1. SrZnB2O5 (No. 5), temp. 300 K: r2SCAN lattice thermal conductivity (a) 4.2 W/(m K), lattice thermal conductivity (b) 2.8 W/(m K), lattice thermal conductivity (c) 2.2 W/(m K)
2. Cu2S (No. 96): r2SCAN highest mode slope 7.4 cm-1/GPa, highest mode Gruneisen parameter 2.33, least Gruneisen parameter of modes from 50 cm-1 0.1, bulk modulus 102 GPa
3. InTiF5 (Immm), electrons: HSE06 + SOC Seebeck coefficient at 300 K (doping 1e+18 per cm³) -751 μV/K, Seebeck coefficient at 300 K (doping 1e+19 per cm³) -552 μV/K, Seebeck coefficient at 300 K (doping 1e+20 per cm³) -354 μV/K, Seebeck coefficient at 300 K (doping 1e+21 per cm³) -156 μV/K
4. RuPSe (No. 14), holes: HSE06 + SOC highest power factor over relaxation time (300 K) 4.8 ×10¹⁰ W/(m K² s), highest power factor over relaxation time (600 K) 15 ×10¹⁰ W/(m K² s), highest power factor over relaxation time (900 K) 32 ×10¹⁰ W/(m K² s)
5. HfZr2N4 (No. 63): HSE06 + SOC undoped conductivity over relaxation time (a, 600 K) 0.0063 ×10¹⁸ per Ω m s, undoped conductivity over relaxation time (a, 900 K) 0.12 ×10¹⁸ per Ω m s, undoped conductivity over relaxation time (b, 600 K) 0.0034 ×10¹⁸ per Ω m s, undoped conductivity over relaxation time (b, 900 K) 0.061 ×10¹⁸ per Ω m s, undoped conductivity over relaxation time (c, 600 K) 0.0077 ×10¹⁸ per Ω m s, undoped conductivity over relaxation time (c, 900 K) 0.14 ×10¹⁸ per Ω m s
6. Ba3YIrO6 (No. 167): r2SCAN energy above hull 0.0 meV/atom, cohesive energy 5.83 eV/atom, density 7.37 g/cm³, formation energy with spin-orbit coupling -2.711 eV/atom
7. CoSi3P3 (No. 4): r2SCAN strongest infrared line 471 cm-1, strongest infrared line's intensity 256 km/mol, total infrared intensity 2744 km/mol, highest polar longitudinal frequency 521 cm-1
8. LaSeF (P63/mmc), at 300 K: r2SCAN median free path (heat carriers) 19 nm, median speed (heat carriers) 2.2 km/s, median lifetime (heat carriers) 9.2 ps